Simulation summary

r2SCAN predicts that the (100) surface of Pt4LaBa in F-43m has an E_vac − EF of 2.5 eV.